DFT results

* W₃Nb in P4/mmm, no. 123: DFT-LDA density of states within about 0.4 eV of the Fermi level 0.403 states/eV per atom
* SnGeTe2 in Pm: r²SCAN+rVV10 density of states within about 0.4 eV of the Fermi level 0.120 states/eV per atom, highest zone-centre vibration of the computed cell 196.6 cm⁻¹, energy of mixing from GeTe and SnTe in the P3m1 structure 8.263 meV/atom
* Y₆P₃TeSe₂ in C2/m, no. 12: vdW-DF3-opt1 density of states within about 0.4 eV of the Fermi level 0.342 states/eV per atom
* NiPtSi in P4/nmm, no. 129: DFT-LDA density of states within about 0.4 eV of the Fermi level 0.174 states/eV per atom
* Ni₂FeMn₃ in P4/mmm, no. 123: AM05 density of states within about 0.4 eV of the Fermi level 1.080 states/eV per atom, spin polarisation near the Fermi level 16.00 %, largest spin moment on one atom 3.318 μB
* TaNb2V2 in Cm: GGA-PBEsol density of states within about 0.4 eV of the Fermi level 1.463 states/eV per atom, shear modulus (Hill average) 31.25 GPa, Young's modulus (Hill average) 88.86 GPa, highest zone-centre vibration of the computed cell 216.7 cm⁻¹, energy of mixing from TaNb4 and TaV4 in the I4/m structure 44.33 meV/atom, Poisson's ratio (Hill average) 0.422
* Pd₂NiNb₃Ti₆ in Cmmm, no. 65: BLYP density of states within about 0.4 eV of the Fermi level 1.061 states/eV per atom
* Co₄W₂NbZrTa₄ in Amm2, no. 38: HSE06 hybrid DFT density of states within about 0.4 eV of the Fermi level 0.637 states/eV per atom